First-principles data

- WFe4Zn in F-43m, neutral iron vacancy (V_Fe), 24-atom cell, from the pure elements: r2SCAN+rVV10 defect formation energy 1.5 eV
- Ba2ZnGa3Al4 in P-4m2, neutral aluminum vacancy (V_Al) (site 2 of 3), 30-atom cell, from the pure elements: optPBE-vdW (remark: doubtful: it includes the strain energy of another functional's geometry) defect formation energy 0.9 eV
- La3YSb4 in Cmmm, neutral lanthanum vacancy (V_La) (site 1 of 2), 32-atom cell, from the pure elements: DFT (PBEsol) defect formation energy 5.5 eV
- Na5InS4 in P21/m, neutral Na vacancy (site 3 of 4), 40-atom cell, from the pure elements: MS0 (remark: doubtful: it includes the strain energy of another functional's geometry) defect formation energy 3.2 eV